Computed values

SiO2 on Si(001) under 1.5% biaxial tensile strain, Si vacancy (charge +2; 2.1 Å into the Si from the interface; nearest its centre are Si at 0.8 Å, O at 1.1 Å and O at 2.3 Å) in a stack by PBEsol on HSE06 geometries (remark: atoms' shifts narrowly missed their lab check; one small model of the interface; atoms move off their sites) => defect-induced Si 2p core-level binding energy shift (initial-state approximation, single atom at 3.6 Å from the defect centre, lower-valued of 2 groups there) 0.65 eV, defect-induced Si 2p XPS binding energy shift in the initial-state approximation for the one atom of the higher-valued of 2 types located 3.6 Å from the center of the defect 0.71 eV, defect-induced Si 2p core-level binding energy shift (initial-state approximation, mean of 2 atoms at 3.8 Å from the defect centre) 0.55 eV, defect-induced Si 2p core-level binding energy shift (initial-state approximation, single atom at 3.9 Å from the defect centre, lower-valued of 2 groups there) 0.51 eV, defect-induced Si 2p XPS binding energy shift in the initial-state approximation for the one atom of the higher-valued of 2 types located 3.9 Å from the center of the defect 0.75 eV, defect-induced initial-state Si 2p core-level shift for one atom 4.0 Å from the defect center 0.61 eV